{"compound": "Ru(0001) (clean surface)", "system": "reaction [C6H15O3Si]* + MoO2Cl2 → Cl* + [C6H15O3Si]MoO2Cl* at a full inhibitor layer of trimethoxy(propyl)silane (bound by Si(nPr)(OMe)3 → SiC6H15O3* + ½ H2; 1.9 per nm²), simulation cell cross-section 1.57 nm²", "method": "optB88-vdW//r²SCAN+rVV10", "remark": "not checked against measurements; other bonds change too", "reaction energy from the separated reactants to the adsorbed products [eV]": -0.77}
{"compound": "elementary step MoOCl4* + H* → MoOCl3* + HCl* on Mo(110)", "method": "RPBE//rev-vdW-DF2", "remark": "this method puts whole depositions too far uphill", "reaction energy with each species adsorbed separately [eV]": 1.38}